DFT results

formula; space group; theory; result
MnGaNbO6; P42nm; r2SCAN+U shifted to the HSE06 gap; "refractive index at long wavelengths 2.41; electronic permittivity 5.79; refractive index at 589 nm 2.54; birefringence at long wavelengths 0.137; birefringence at 589 nm 0.140; onset of direct absorption at 1 per μm 3.28 eV"
C28H18N6; P-1; r2SCAN+rVV10 shifted to the HSE06 gap; "refractive index at long wavelengths 2.60; electronic permittivity 6.74; birefringence at long wavelengths 1.023; birefringence at 589 nm 1.120; onset of direct absorption at 1 per μm 0.59 eV; calculated onset above band gap 0.01 eV"
Li2YNpO6; R-3; r2SCAN shifted to the HSE06 gap; "refractive index at long wavelengths 2.08; electronic permittivity 4.31; refractive index at 589 nm 2.15; birefringence at long wavelengths 0.033; birefringence at 589 nm 0.044; Abbe number 17"
tetragonal BaTi8O16; I-4; r2SCAN+U shifted to the HSE06 gap; "refractive index at long wavelengths 2.39; electronic permittivity 5.73; refractive index at 589 nm 1.96; birefringence at long wavelengths 0.335; birefringence at 589 nm 0.209; onset of direct absorption at 1 per μm 1.28 eV"
rhombohedral K3PaPu3Se8; R-3m; r2SCAN+rVV10 shifted to the HSE06 gap; "refractive index at long wavelengths 2.29; electronic permittivity 5.23; refractive index at 589 nm 2.56; birefringence at long wavelengths 0.327; birefringence at 589 nm 0.604; onset of direct absorption at 1 per μm 1.87 eV"
Ca3Zr2SnN6; C2/m; r2SCAN shifted to the HSE06 gap; "refractive index at long wavelengths 2.67; electronic permittivity 7.13; refractive index at 589 nm 2.91; birefringence at long wavelengths 0.194; birefringence at 589 nm 0.269; onset of direct absorption at 1 per μm 2.71 eV"
orthorhombic C14H12Br2S3; P2_12_12; r2SCAN+rVV10 shifted to the HSE06 gap; "refractive index at long wavelengths 1.87; electronic permittivity 3.49; refractive index at 589 nm 1.92; birefringence at long wavelengths 0.192; birefringence at 589 nm 0.215; Abbe number 23"
monoclinic RbLiTiSe3; C2/c; r2SCAN+rVV10 shifted to the HSE06 gap; "refractive index at long wavelengths 2.57; electronic permittivity 6.62; refractive index at 589 nm 2.97; birefringence at long wavelengths 0.321; birefringence at 589 nm 1.198; onset of direct absorption at 1 per μm 1.60 eV"